Calculated properties

Task: estimate the transition-state theory on HSE06-D3(BJ)//r2SCAN+rVV10 with a ωB97M-V cluster correction result for the reaction AsH3(g) → AsH2* + H* (dissociative adsorption) at the two atoms of the upper terrace's last dimer (bare Si and bare Si) on otherwise H-terminated Si(001)-(2×1) with rebonded SB steps (4.73 nm² cell) (remark: r2SCAN+rVV10 missed its lab check on barriers).
Answer: log10(k/s⁻¹) from the adsorbed state at 800 °C 9.8 and log10(k/s⁻¹) from the adsorbed state at 1000 °C 10.3